Calculated properties

crystal  symmetry  method  density of states within about 0.2 eV of the Fermi energy [states/eV per atom]  VRH shear modulus G [GPa]  polycrystalline Young's modulus (Hill) [GPa]  c11 [GPa]  c12 [GPa]  c44 [GPa]
LiBa₂RuO₆  #225  PBEsol  0.542  49.88  127.7  144.3  73.35  62.70